First-principles data

DFT (r2SCAN) run on VRuIrZn (F4̄3m) finished: permittivity at 633 nm (ε1) = 22, permittivity at 633 nm (ε2) = 54